ScAg2Mg [Fm-3m] | DFT-PBEsol | density of electronic states g(E) within roughly 0.4 eV on either side of the Fermi level 0.642 states/eV per atom
SnSe2, 2D sheet, parallel-stacked bilayer, Se on top of Se | DFT (r2SCAN) | CBM depth below vacuum 5.3 eV